When F substituting for O at the (101) twin boundary in monoclinic HfO2 (substituting for O 0.3 Å from the boundary plane, charge +1, one solute atom per 0.82 nm²) is calculated with r²SCAN (remark: not checked against measurements; no finite-size charge correction), the energy of the segregated solute minus that of the solute on a substitutional site in bulk HfO2 is -0.05 eV.